Computed values

r2SCAN run on Pt4Rh3V2 (No. 12) finished: formation enthalpy = -0.41 eV/atom